DFT results

- hexagonal ruthenium metal in P6_3/mmc, defect pair of titanium and off-center chlorine, each replacing one ruthenium atom,, 96-site cell, d_pair = 2.29 Å, site-to-site distance 2.71 Å, 4 host neighbors in common, CN(Cl–Ru) = 6: DFT-r2SCAN closest Cl-Ru contact 2.43 Å, displacement of Cl from the ideal lattice site 0.59 Å
- HfSiO4 in I41/amd, Mn on Hf's site, net spin 5 μB at charge +2 and 4 μB at charge +1: DD-r2SCAN (remark: the spin is unsure; one vibration describes it poorly; such values missed their lab check) ħΩ (charge +2, +2/+1 configuration coordinate) 25 meV, S_HR in charge state +1, from the geometry of charge state +2 51, ħΩ (charge +1, +2/+1 configuration coordinate) 33 meV, luminescence band width at 0 K for capture of an electron by the defect with charge +2 0.56 eV
- otherwise H-saturated 3C-SiC(001)-2×1 slab, reaction SiF4(g) → SiF3* + F* (dissociative adsorption) at the two atoms of one dimer (bare Si and bare Si), cell cross-section 1.52 nm² parallel to the surface: r2SCAN+rVV10 R(Si-Si) in the transition-state geometry, new bond 3.15 Å, transition-state interatomic distance of the F–Si bond made in the reaction 2.02 Å, TS bond length of the Si–F bond that is cleaved 1.66 Å, lower bound on ν_imag at the transition state 101 cm⁻¹
- cubic cobalt disilicide in Fm-3m, B bound to the Co vacancy, nearest neighbors of B: 8 Si: DFT-r2SCAN (remark: rough, from a coarse k-mesh) defect relaxation volume -4.4 Å3
- the first transition state in the aqueous cleavage of the Sn-O bond of SnF3-OSi(OH)3 (a cluster model of a silicate of Sn) by F⁻, 3 further explicit waters, etchant at 1 mol/L, a path on which the metal first binds the new group; at this point: Sn-F forms and 2 H transfers: B3LYP-D4/C-PCM distance between the central Sn and the leaving O 1.979 Å, imaginary-mode frequency ν_i (magnitude) 96 cm⁻¹, tin–fluorine separation along the forming bond 3.118 Å, ∠(incoming group···central atom–leaving group) 71 deg
- anatase-type TiO2 with 4 substitutional Sb and 1 vacancy, all on the Ti sublattice, per 12-formula-unit cell, lowest-energy configuration found, zero stress, space group P1: r2SCAN+rVV10 (remark: not checked against measurements) shortest lattice parameter 3.848 Å, second-longest lattice constant 3.860 Å, largest of the lattice constants a, b and c 9.582 Å, formula-unit volume 35.58 Å3, largest atomic shift from an ideal position 0.30 Å
- hexagonal tantalum disilicide in P6_222: PBEsol + non-self-consistent spin-orbit coupling on rescaled r2SCAN geometries (remark: not checked against measurements) bulk ballistic G/A along [11-2-3] (T = 300 K) 0.378 ×10¹⁵ S/m²
- freestanding Hf0.5Zr0.5O2 membrane with (001) faces and 6 cation layers, derived from the monoclinic P21/c polymorph, Hf and Zr in alternate planes, 2×1 cell, bare, doped with 1 Si for Hf per 53 Å² cell, dopants in the second cation layer at the face with the lower vacuum level before doping: one-shot HSE06 on r2SCAN+rVV10 orbitals and geometries (remark: not checked against measurements; the k-mesh can miss a band edge) ionization potential, face with the higher vacuum level before doping 8.54 eV, ionisation potential at the surface with the lower vacuum level before doping 8.14 eV, χ at the face whose vacuum level was higher before doping 3.15 eV, electron affinity at the face with the lower vacuum level before doping 2.74 eV, calculated bandgap (counting any surface states) 5.39 eV
- O vacancy with 2 N in place of 2 O beside it near the interface of amorphous Al2O3 on β-Ga2O3(-201), β-Ga2O3, d = 1.1 Å from interface 1: HISS (remark: one site in one model; involves a charge at which two N have bonded as N2 or its anion; the defect moves or rebonds away from this site; includes a wider rearrangement of the stack; a broken-symmetry spin state; the same calculation in HSE06 missed its lab check) (+6/+2) charge transition level above the VBM of β-Ga2O3 2.34 eV, (+4/+2) charge transition level above the VBM of β-Ga2O3 2.28 eV
- non-crystalline In-Ga oxide of metal composition In:Ga = 1:2, In atom (with a share of the trapped electrons; neighbours O at 2.19, 2.19, 2.27, 2.36 and 2.40 Å; nearest metal Ga at 2.74 Å; 2.23 Å from the defect) at an O vacancy holding one H (charge -1; as H on metal; the missing O was bonded to 1 In and 2 Ga; nearest metals Ga at 1.7 Å, Ga at 1.9 Å, In at 2.2 Å, In at 3.2 Å and Ga at 3.5 Å): HSE06 ΔSCF on r2SCAN geometries (remark: not checked against measurements; a learned potential made the glass; the structure isn't a minimum in HSE06; metals trap two of the electrons, and in HSE06 such forms are almost never as stable as charge +1; without the cell's charged background, about 0.2 eV higher per unit of positive charge) In 3d core-level shift (CLS) from the mean In binding energy in the pristine film -0.51 eV
- zinc-blende InP in F-43m, O on P's site next to O on P's site, charge +1, spin 1/2, about Cs symmetry, nucleus: P with 4 In at 2.56 Å, 6.53 Å from the atom with the most spin, mean of 2 alike: DFT-HSE06 (remark: this charge is never the stable one; the isotropic part lacks core polarization) ³¹P A-tensor principal component of least magnitude 14.8 MHz, intermediate-magnitude principal value of the ³¹P hyperfine tensor 15.2 MHz, strongest principal phosphorus-31 hyperfine coupling 26.8 MHz
- β-Si3N4(0001) with 6.0 OH and 6.0 NH per nm², band of the antisymmetric C-H stretch of CH3 bonded to N (the higher in wavenumber of 2 such; 3 modes per cell) at the reacting site after the step O-H* + Hf(NMe2)4 → O-Hf(NMe2)3* + HNMe2, 1.5 nm² cell: r2SCAN+rVV10 (remark: the product may have lower forms) bond length averaged over the stretching bonds 1.092 Å, Cartesian interatomic force constant along the bond 29.8 eV/Å²
- amorphous InGaZnO4 generated with a cooling rate of 3 K/ps, In atom (neighbours O at 2.04, 2.08, 2.10 and 2.12 Å; nearest metal Zn at 3.16 Å; 3.95 Å from the defect) at an O vacancy (charge +2; the missing O was bonded to 3 Ga; nearest metals Ga at 1.6 Å, Ga at 2.1 Å, Ga at 2.7 Å, Ga at 2.7 Å and In at 3.2 Å): DFT-r2SCAN (remark: not checked against measurements; a learned potential made the glass; includes a lasting rearrangement of the glass; without the cell's charged background, about 0.2 eV higher per unit of positive charge; with the core hole its sign may differ) In 1s XPS binding energy shift (initial-state approximation) referenced to the mean of all In sites in the defect-free film 0.38 eV, initial-state In 1s core-level binding energy shift relative to the same atom in the defect-free structure -0.29 eV
- gallium(III) nitride, aluminum at the gallium position, charge 0, C3v symmetry, local vibrational mode: the highest of 2, 2-fold degenerate, in a phonon gap: HSE06 at r2SCAN's lattice (remark: its lab check passed, but had no case like this) harmonic frequency 396 cm⁻¹
- amorphous In-Ga-Zn oxide (In:Ga:Zn = 1:4:1), Ga atom (neighbours O at 1.90, 1.92, 1.97 and 2.07 Å; nearest metal In at 3.11 Å; 1.79 Å from the defect) with the most spin in its sphere at an O vacancy (charge +1; the missing O was bonded to 3 Ga; nearest metals Ga at 1.8 Å, Ga at 2.1 Å, Ga at 3.0 Å, Zn at 3.1 Å and Ga at 3.5 Å): HSE06 on r2SCAN geometries (remark: not checked against measurements; a learned potential made the glass; this method's Ga and In couplings were 30 to 70% too small in two measured radicals; the isotropic part lacks core polarization; this form is never the stable one in HSE06) ⁶⁹Ga isotropic hyperfine coupling constant 2544 MHz, principal hyperfine parameter A_ii(⁶⁹Ga), smallest by absolute value 2476 MHz, ⁶⁹Ga HFC tensor principal value of intermediate magnitude 2477 MHz, principal ⁶⁹Ga hyperfine coupling constant of largest magnitude 2679 MHz
- slab of Si(001) with an otherwise unterminated 2×1 surface, band of the bend of CH bonded to three Si (2 modes per cell) at the reacting site before the step Cl* + H* → HCl(g) (at the two atoms of one dimer (Si-Cl and C-H)), cell covering 2.4 square nanometres: DFT-PBEsol (remark: not checked against measurements; rough, from few k-points) infrared intensity per cell, sum of the two in-plane polarizations 150 km/mol